DFT results

According to HSE06, Sc3GeN in P4/mbm has a density of electronic states g(E) within roughly 0.2 eV on either side of the Fermi level of 0.703 states/eV per atom.

At the LDA level, Sn2Sc2Mg in P4/mbm shows a density of electronic states g(E) within roughly 0.2 eV on either side of the Fermi level of 0.429 states/eV per atom.

At the r2SCAN level, the (11-20) surface of TaHfB4 in P6/mmm (7.8 Å thin film) shows a density of electronic states g(E) within roughly 0.2 eV on either side of the Fermi level of 0.198 states/eV per atom.

At the LDA level, the (11-20) surface of HfAgZn in P-6m2 (11.3 Å film) shows a density of electronic states g(E) within roughly 0.2 eV on either side of the Fermi level of 0.855 states/eV per atom.

According to r2SCAN, the (110) surface of Pd3Se in Cmcm (13.6 Å thin film) has a density of electronic states g(E) within roughly 0.2 eV on either side of the Fermi level of 0.550 states/eV per atom.

According to BEEF-vdW, the (11-20) surface of AlGaIrCa in R3m (4.3 Å thin film) has a density of electronic states g(E) within roughly 0.2 eV on either side of the Fermi level of 0.563 states/eV per atom.

According to PBEsol, the (100) surface of CuHfGe2 in P4/nmm (7.5 Å thin film) has a density of electronic states g(E) within roughly 0.2 eV on either side of the Fermi level of 0.648 states/eV per atom.

At the r2SCAN+rVV10 level, the (110) surface of Al3Ga2O8 in C2/m (14.5 Å thin film) shows a density of electronic states g(E) within roughly 0.2 eV on either side of the Fermi level of 0.436 states/eV per atom.

At the PBEsol level, the (010) surface of In4AuPdSr2 in Amm2 (4.6 Å thin film) shows a density of electronic states g(E) within roughly 0.2 eV on either side of the Fermi level of 0.764 states/eV per atom.

At the r2SCAN+rVV10 level, the (11-20) surface of Al4CuNi2 in R3m (4.1 Å thin film) (remark: doubtful: the k-mesh, or the interpolation on it, may be too coarse) shows a density of electronic states g(E) within roughly 0.2 eV on either side of the Fermi level of 0.574 states/eV per atom.

At the r2SCAN level, the (101) surface of SnCu2Sc2 in P4/mbm (6.2 Å thin film) shows a density of electronic states g(E) within roughly 0.2 eV on either side of the Fermi level of 0.653 states/eV per atom.

At the HSEsol+SOC level, the (110) surface of GaAuZr in Pnma (6.9 Å thin film) shows a density of electronic states g(E) within roughly 0.2 eV on either side of the Fermi level of 0.428 states/eV per atom.

According to HSE06, the (001) surface of CaSn2Bi2 in Cmcm (6.9 Å film) has a density of electronic states g(E) within roughly 0.2 eV on either side of the Fermi level of 0.435 states/eV per atom.

At the PBEsol level, the (10-11) surface of Ir3Hf2Y2 in R-3m (7.8 Å thin film) shows a density of electronic states g(E) within roughly 0.2 eV on either side of the Fermi level of 0.798 states/eV per atom.

At the HSE06 level, Cr3V3Ge2 in R32 shows a density of electronic states g(E) within roughly 0.2 eV on either side of the Fermi level of 0.348 states/eV per atom.

At the HISS level, the (10-10) surface of Zr2Ni4ZnAl in P-3m1 (3.5 Å film) shows a density of electronic states g(E) within roughly 0.2 eV on either side of the Fermi level of 0.590 states/eV per atom.

At the SOGGA level, a thin film exposing the (110) face of AlYSi (thickness ≈ 7 Å, indices referred to the ordered cell, Cd substituted for the outermost Al) shows a density of electronic states g(E) within roughly 0.2 eV on either side of the Fermi level of 0.568 states/eV per atom.

According to HISS+SOC, the (100) surface of In5As3Sb2 in C2/m (9.3 Å thin film) has a density of electronic states g(E) within roughly 0.2 eV on either side of the Fermi level of 0.377 states/eV per atom.

At the r2SCAN level, the (101) surface of Mo3Nb2Ti in P4/mmm (12.0 Å thin film) shows a density of electronic states g(E) within roughly 0.2 eV on either side of the Fermi level of 1.037 states/eV per atom.

At the PBEsol level, the (101) surface of Mn3Co7 in P4/mmm (4.8 Å film) (remark: not the ground state; doubtful) shows a density of electronic states g(E) within roughly 0.2 eV on either side of the Fermi level of 1.239 states/eV per atom, a near-E_F spin polarization of -17.50 % and a largest local spin magnetic moment μ_spin of 2.841 μB.

According to PBEsol, a (110) film of Mg3PdZn (about 9 Å thick (on the ordered crystal's own axes)) has a density of electronic states g(E) within roughly 0.2 eV on either side of the Fermi level of 0.423 states/eV per atom.

At the r2SCAN+rVV10 level, the (001) surface of NbHf4N4 in I4/m (9.1 Å thin film) shows a density of electronic states g(E) within roughly 0.2 eV on either side of the Fermi level of 0.328 states/eV per atom.

According to HSE06, the (010) surface of Al2ZnPt3Zr3 in Amm2 (6.1 Å thin film) (remark: doubtful) has a density of electronic states g(E) within roughly 0.2 eV on either side of the Fermi level of 0.704 states/eV per atom.

At the PBEsol level, the (11-20) surface of TiZr2HfN4 in P3m1 (6.2 Å thin film) shows a density of electronic states g(E) within roughly 0.2 eV on either side of the Fermi level of 0.641 states/eV per atom.

At the PBEsol+SOC level, a thin film exposing the (001) face of Y2Sb (approx. thickness 8 Å, Lu instead of the outermost Y) shows a density of electronic states g(E) within roughly 0.2 eV on either side of the Fermi level of 0.815 states/eV per atom.

At the WC level, the (010) surface of CoZrGe in Pnma (3.9 Å thin film) shows a density of electronic states g(E) within roughly 0.2 eV on either side of the Fermi level of 1.085 states/eV per atom.

At the HSE06 level, the (100) surface of Hf5C4N in C2/m (14.1 Å thin film) shows a density of electronic states g(E) within roughly 0.2 eV on either side of the Fermi level of 0.218 states/eV per atom.

At the LDA level, the (10-10) surface of GaCu2Zr in P6_3/mmc (7.2 Å thin film) shows a density of electronic states g(E) within roughly 0.2 eV on either side of the Fermi level of 0.554 states/eV per atom.

According to HISS, the (100) surface of Ni2MoSi2 in P4/mbm (6.7 Å thin film) has a density of electronic states g(E) within roughly 0.2 eV on either side of the Fermi level of 0.324 states/eV per atom.

According to rVV10, the (110) surface of Y3PdCu2 in P4/mmm (9.7 Å film) has a density of electronic states g(E) within roughly 0.2 eV on either side of the Fermi level of 0.870 states/eV per atom.

According to LDA, BiIn5 in R32 has a density of electronic states g(E) within roughly 0.2 eV on either side of the Fermi level of 0.470 states/eV per atom.

At the LDA level, Al4CoRh2Ir in R-3m shows a density of electronic states g(E) within roughly 0.2 eV on either side of the Fermi level of 0.398 states/eV per atom.